First-principles data

[HSE06 ΔSCF on r²SCAN+rVV10 geometries] F-terminated m-HfO2(-111) (18.3 F nm⁻²), surface Hf atom (bonded to 3 O and 4 F, and to F of the adsorbate; 2.1 Å below the adsorbate-free surface's top heavy atom) beside intact adsorbed HF, at a coverage of 0.76/nm² (remark: its lab check passed, but had no case like this; the surface is metastable, as it has a lower form; a bond of the surface opens; less sure for a transition metal in a compound): core-level Hf 4f7/2 binding-energy shift (relative to the substrate's own line) = 1.14 eV